r2SCAN run on VTa3C3Si (R3m, #160) finished: density of states within about 0.2 eV of the Fermi level = 0.517 states/eV per atom
HSEsol run on CrRu2Rh6 (C2/m, #12), (001) biaxial strain, ε_∥ = +2.4%, ε_⊥ = 0 finished: density of states within about 0.2 eV of the Fermi level = 0.777 states/eV per atom, energy relative to the unstrained cell = 33.71 meV/atom, mean in-plane stress, positive in tension = 16.20 GPa
PBEsol run on Y3FeIn (Pm-3m, #221) finished: density of states within about 0.2 eV of the Fermi level = 0.806 states/eV per atom
PET-OMat-S (machine-learned potential) run on Zr2FeIr2CoAl2 (P-4m2, #115), uniaxial [001] strain of +0.5% finished: energy relative to the unstrained cell = 0.199 meV/atom, uniaxial stress, positive in tension = 0.847 GPa
MS-B86bl run on W3Pt2Ni (P4/mmm, #123) finished: density of states within about 0.2 eV of the Fermi level = 0.669 states/eV per atom
r2SCAN+D3(BJ)-ATM run on C6H11AuCl2S3 (P212121, #19), uniaxial [001] strain of +2%, laterally clamped finished: mean electron effective mass = 2.60 m_e
r2SCAN run on Ba2LuBiO6 (C2/m, #12) finished: energy relative to the R-3 structure = -0.09 meV/atom
LDA run on CFN (Imm2, #44) finished: volume = 14.3 Å³/atom
TASK run on C6H8P2O4S (P21/m, #11) (remark: doubtful) finished: mean electron effective mass = 6.50 m_e
HSE06 run on Cs4HClBr2 (P2/m, #10) finished: theoretical smallest direct gap = 4.446 eV
r2SCAN run on TaRu2Al5 (I4/mmm, #139), under an applied pressure of 6 GPa finished: bulk modulus = 178 GPa
r2SCAN+D3(BJ) run on Ta2GaSe2 (R-3m, #166), (0001) biaxial strain, ε_∥ = +1.5%, ε_⊥ = 0 finished: mean distance to the nearest neighbour = 2.594 Å, shortest distance from Se to its first shell of neighbours = 2.550 Å, longest distance from Se to its first shell of neighbours = 2.550 Å
r2SCAN run on Ta2SnO6 (C2/c, #15), biaxially strained by -4.5% in the (010) plane finished: hole mass (harmonic mean over directions) = 0.998 m_e, energy relative to the unstrained cell = 36.22 meV/atom, mean in-plane stress, positive in tension = -10.30 GPa
SCAN+rVV10 run on MgHg2Se3 (P-3m1, #164) finished: density of states within about 0.2 eV of the Fermi level = 0.411 states/eV per atom
PBEsol+U run on LuSnO (P4/nmm) finished: volume = 18.8 Å³/atom
PBEsol run on FeZn2Al6 (P-62m, #189), biaxially strained by +1% in the (0001) plane finished: density of states within about 0.2 eV of the Fermi level = 0.427 states/eV per atom, energy relative to the unstrained cell = 1.801 meV/atom, mean in-plane stress, positive in tension = 2.064 GPa